Task: estimate the r2SCAN result for Rb₉Au₃O₂ (P3̄m1, trigonal).
Answer: states at the Fermi level 0.38 per eV per atom